Simulation summary

AcRu2Ge2 (Pnma)
functional: DFT-r2SCAN
ΔE for the lowest-energy site swap of two unlike atoms: 1.43 eV